Computed values

At the r2SCAN+rVV10 level, the band of the bend of OH bonded to Hf and Si (one mode per cell) at the reacting site after the step O-HfCl3* + H → O-HfCl2* + HCl (earlier: HfCl4 binds at O-H and loses Cl as HCl) on α-cristobalite SiO2(101) surface with 4.9 single silanol groups per nm² (1.6 nm² supercell) (remark: not checked against measurements; the product may have lower forms) shows an infrared intensity per cell for polarization perpendicular to the surface of 120 km/mol.